Calculated properties

cobalt monosilicide (space group No. 198), V_Si–I complex, I with 7 Co and 6 Si neighbors, including Si vacancy formation, chemical potentials from gaseous I2 for I and the pure element for Si | r2SCAN+rVV10 on rescaled r2SCAN geometries (remark: not checked against measurements) | solution energy (without zero-point energy): 6.19 eV | solution energy (with zero-point energy from r2SCAN): 6.22 eV
a-SiOₓ (x = 1.75, Si$_{40}$O$_{70}$ model), one triplet O2 molecule, min.-energy site, 1 cell, d(center–nearest atom) = 2.97 Å in pristine glass, min. contact d(O···O) = 3.02 Å | rev-vdW-DF2 on r2SCAN+rVV10 geometries (remark: not checked against measurements; the glass is a bond-switching model; the search can miss sites where the gas takes an electron or reacts) | solution energy (from the free gas, negative if bound): -0.24 eV